CuBSSe in Cc, monoclinic by DFT-HSE06 -> shortest distance from Se to its first shell of neighbours 2.075 Å, longest distance from Se to its first shell of neighbours 2.081 Å
La8Pt2Se2TeS3 in C2/m, monoclinic by DFT-r2SCAN -> shortest distance from Se to its first shell of neighbours 3.023 Å, longest distance from Se to its first shell of neighbours 3.089 Å
MgZnPb4Sn2Se4S4 in Pm by DFT-PBEsol -> shortest distance from Se to its first shell of neighbours 2.606 Å, longest distance from Se to its first shell of neighbours 3.203 Å
Hg3HfSe2Br6 in P21/c, monoclinic by DFT-HSE06 -> shortest distance from Se to its first shell of neighbours 2.528 Å, longest distance from Se to its first shell of neighbours 2.552 Å